With r2SCAN, we obtain for trigonal rubidium hexafluorohafnate (P-3m1) a quadrupole coupling size (Hf) of 869 MHz, a highest NQR line (Hf) of 186 MHz, a field gradient Vzz (F) of 2.55 ×10²¹ V/m² and a field gradient's asymmetry (F) of 0.32. Calculations on orthorhombic CuVS3 (Pnma) with r2SCAN yield a quadrupole coupling size (V) of 5.75 MHz and a highest NQR line (V) of 1.23 MHz.